Calculated properties

formula  theory  remark  energy barrier for interstitial nitrogen migration parallel to [1-100] [eV]  energy barrier for interstitial nitrogen migration parallel to [11-2-2] [eV]
N diffusion along the (11-23)[1-100] symmetric tilt grain boundary in hcp Ru  GGA-PBEsol  the same calculation in r2SCAN missed its lab check  0.75  1.07